Calculated properties

PBE gives Al2GaAs3(11-20) surface (P3m1) (slab thickness = 8.0 Å) a VBM depth below vacuum of 5.12 eV. PBEsol predicts that a freestanding sheet of ZrHf2S6 has an E_vac − E_CBM of 5.26 eV. HSE06 gives a neutral Se vacancy (site 2 of 5) in Cd6Se5Te (P3m1) (36-atom cell) a theoretical largest gap near EF of 0.887 eV and a theoretical occupied-unoccupied gap of 0.887 eV. PW91 predicts that fcc Cu has a density of states within about 0.2 eV of the Fermi energy of 0.297 states/eV per atom and a mean carrier speed at the Fermi energy of 10.98 10⁵ m/s. r2SCAN gives the (100) surface of LaIrSi3 (I4mm) (8.6 Å film) a vacuum work function of 4.08 eV. WC gives a freestanding sheet of FeOCl-type TiNBr (1 layer thick) a theoretical direct gap Eg,dir of 0.568 eV. rev-vdW-DF2 gives In3Se2S (Cm) a mean atomic volume of 28.8 Å³ per atom. rev-vdW-DF2 predicts that a freestanding sheet of BN (P-6m2) (1 layer thick) has an energy of cleavage of 0.35 J/m^2. PBE+U predicts that CoZnCa2Si4O12 (C2) has a magnetic moment per atom of 0.15 μB per atom. PBE gives a freestanding sheet of In2SeS (remark: doubtful) a VBM depth below vacuum of 6.25 eV. PBEsol gives In3Lu(111) surface (Pm-3m) (slab thickness = 7.8 Å) an average nearest-neighbour interatomic distance of 3.142 Å, a height difference between the highest and lowest nuclei in the film of 5.527 Å and a shortest interatomic contact of 3.110 Å. PBE+D4 predicts that AlCu2Ag2(110) surface (I4mm) (slab thickness = 6.3 Å) (remark: doubtful: it includes the strain energy of another functional's geometry) has a surface energy σ of 1.55 J/m^2. r2SCAN predicts that the (10-10) surface of HfTiC2 (R-3m) (4.6 Å film) (remark: doubtful: it includes the strain energy of another functional's geometry) has a surface energy σ of 4.33 J/m^2. PBE gives a neutral Ti vacancy in Ti3Sn (Pm-3m) (32-atom cell) a density of states within about 0.4 eV of the Fermi energy of 1.456 states/eV per atom. RPBE gives a neutral Zn interstitial in CdZnSe2 (P3m1) (32-atom cell, from the pure elements) (remark: doubtful: it includes the strain energy of another functional's geometry) an E_form of 2.64 eV. PBEsol gives a substitutional titanium impurity at the niobium site (site 1 of 2) in Nb2LiKO6 (C2) (1 of 6 replaced) an energy of substitution of 1.29 eV.